First-principles data

- Ag2Cu4AsPS8 in No. 6: LDA (remark: doubtful: it includes the strain energy of another functional's geometry) enthalpy of mixing ΔH_mix from the Pmn21 end members AgCu2PS4 and AgCu2AsS4 1.931 meV/atom